Computed values

[SCAN] monoclinic AuNa₅Br₃Cl in Cm (remark: doubtful: it includes the strain energy of another functional's geometry): mixing energy relative to Na₅AuCl₄ and Na₅AuBr₄ in the C2/m structure = 2.835 meV per atom